Computed values

CsCl-type RuTa, under 4.5 GPa by LAK -> computed band gap 0.00 eV
ScHSSe (space group Cmc21), +3% biaxial strain in the (010) plane by DFT-LDA -> computed band gap 0.94 eV